First-principles data

Formula, Space group, Functional, Remark, Result
FrSiH3, "Pnma, #62", r2SCAN shifted to the HSE06 gap, -, refractive index n along [100] at λ = 589 nm 1.94; real part of the refractive index for E ∥ b at 589 nm 1.98; index of refraction for c-polarized light (589 nm) 1.97
Fe7(HPO4)4(PO4)2, P-1, HSE06 hybrid DFT, -, computed minimum direct energy gap 3.60 eV
PuInCaBr6, "P-31c, #163", r2SCAN+U, -, formation enthalpy -1.81 eV atom⁻¹
NdK2IO6, "Fm-3m, #225", r2SCAN shifted to the HSE06 gap, 4f levels left out, n(0) 1.81; high-frequency dielectric constant ε_∞ 3.28; n(589 nm) 1.84; Abbe number V_d 44; direct optical absorption onset E_onset at 1 μm⁻¹ 5.28 eV; computed optical absorption onset relative to E_g 1.05 eV
NiMn2Cr, "P4/mmm, #123", r2SCAN meta-GGA, -, ε_2 at 3 eV excluding the intraband (Drude) term 18; ε_2 at 5 eV excluding the intraband (Drude) term 7.1
N-Nb2O5, -, r2SCAN meta-GGA, -, electron density-of-states effective mass 0.82 m₀; effective density of states in the conduction band at room temperature 1.9e+19 per cm³; CB1–CB2 separation 0.11 eV; effective mass (holes) 11 m₀; m_h* (DOS) 9.7 m₀; N_V (300 K) 7.5e+20 per cm³
OsCdMg2O6, "R3, #146", r2SCAN meta-GGA, -, formation enthalpy -1.86 eV atom⁻¹
LaI2Cl, "Cmcm, #63", r2SCAN with spin–orbit coupling, -, r2SCAN+SOC band gap 2.75 eV
Ag2RbAsSe4, "I222, #23", HSE06 hybrid DFT, -, computed minimum direct energy gap 0.73 eV; computed E_gap with SO coupling 0.74 eV; computed direct band gap with SOC 0.74 eV
RbCuC2, P4/mmm, r2SCAN meta-GGA, -, average Rb Bader charge 0.84 e; average Cu Bader charge 0.39 e; average C Bader charge -0.61 e
C13H10BrN3, P21, r2SCAN+rVV10, -, formation enthalpy 0.04 eV atom⁻¹
In2YBa, "P4/mmm, #123", r2SCAN meta-GGA, -, electron occupation of the 5p subshell per indium atom 2.5; E_F-referenced center of mass of the occupied In 5p partial DOS -1.69 eV